{"compound": "CaBiO2I", "space_group": "Cmmm", "method": "HSE06", "theoretical least direct gap [eV]": 4.04}
{"compound": "As2Se2S", "space_group": "C2/m", "method": "HSE06", "theoretical least direct gap [eV]": 1.19}
{"compound": "cesium thallium hafnium oxide CsTlHfO3", "space_group": "I4mm", "method": "HSE06", "theoretical least direct gap [eV]": 3.68, "density [g/cm³]": 6.75}
{"compound": "lutetium silver fluoride LuAgF4", "space_group": "Cm", "method": "HSE06", "theoretical least direct gap [eV]": 4.46, "density [g/cm³]": 7.77, "energy above competing phases [meV/atom]": 19}
{"compound": "Bi2Sn2Se2S3", "space_group": "P-3m1", "method": "r2SCAN+rVV10", "theoretical least direct gap [eV]": 0.34}
{"compound": "cadmium manganese selenide CdMn4Se5", "space_group": "I-4", "method": "HSE06", "theoretical least direct gap [eV]": 2.91}
{"compound": "lithium magnesium manganese oxide LiMg2MnO4", "space_group": "Cmce", "method": "PBE", "theoretical least direct gap [eV]": 1.25}
{"compound": "Na3PSe4", "space_group": "P-43m", "method": "HSEsol", "theoretical least direct gap [eV]": 3.63, "density [g/cm³]": 1.95, "energy above competing phases [meV/atom]": 48}
{"compound": "BaAl2SiO6", "space_group": "P1", "method": "HSE06", "theoretical least direct gap [eV]": 6.85}
{"compound": "Sr5MnO7", "space_group": "P4/mmm", "method": "r2SCAN", "theoretical least direct gap [eV]": 1.41}
{"compound": "lithium scandium titanium oxide LiScTi2O6", "space_group": "R3", "method": "HSE06", "theoretical least direct gap [eV]": 5.28}
{"compound": "magnesium nickel titanium oxide MgNiTiO4", "space_group": "Imma", "method": "r2SCAN+U", "theoretical least direct gap [eV]": 3.50}
{"compound": "SrHgHf2O6", "space_group": "R32", "method": "HSE06", "theoretical least direct gap [eV]": 3.20}
{"compound": "thallium magnesium tin sulfide Tl2MgSnS4", "space_group": "I-42m", "method": "HSE06", "theoretical least direct gap [eV]": 1.45}
{"compound": "sodium gallium phosphide Na3GaP2", "space_group": "Ibam", "method": "HSE06", "theoretical least direct gap [eV]": 2.05}
{"compound": "rubidium gold iodide RbAuI4", "space_group": "P21/c", "method": "HSE06", "theoretical least direct gap [eV]": 1.68}